DFT results

rutile germanium dioxide (space group P42/mnm), Ge vacancy, charge -4, no free-carrier scattering, 1e20 defects/cm³, 300 K, relaxation-time approximation / PBEsol (partly with r2SCAN force constants) + T-matrix and Boltzmann transport (remark: the same calculation in r2SCAN missed its lab check on dopants that give free carriers; the defect's scattering is probably a little low; the change in the bonds probably reaches beyond the atoms calculated; a lower structure may have been missed; this charge state may not be the stable one) / phonon frequency f_50 at 50% of the accumulated κ_ph 3.1 THz / phonon mean free path at 50% cumulative thermal conductivity 57 nm